DFT results

PET-OMat-S (machine-learned potential) predicts that ordered Mg₀.₅Cd₀.₅Te [P-3m1] (3/3 SL) has a cell volume per atom of 28.0 Å^3/atom. r2SCAN predicts that LaYIr₂Zn [Pmmn] (2/2 SL) has a N(E) within ~0.4 eV of EF of 0.525 states/eV per atom. r²SCAN+rVV10 predicts that δ′-dititanium nitride [I4₁/amd] has a N(E) within ~0.4 eV of EF of 0.459 states/eV per atom. PBEsol gives TiRh₄ZnCdAl [P4/mmm] (3/3 SL) a N(E) within ~0.4 eV of EF of 0.275 states/eV per atom.